Calculated properties

rutile tin dioxide, substitutional Cr impurity at the Sn site (Cr$_{\mathrm{Sn}}$), charge -1, spin 3/2, about D2h symmetry, nucleus: Sn with 6 O at 2.04 to 2.09 Å, 3.68 Å from the atom with the most spin, mean of 4 alike by PBEsol on HSE06 geometries (remark: not a gapped ground state in this method; the isotropic part lacks core polarization) => isotropic ¹¹⁹Sn hyperfine coupling a -122 MHz, axial ¹¹⁹Sn hyperfine coupling b (A∥ = a + 2b) -1.09 MHz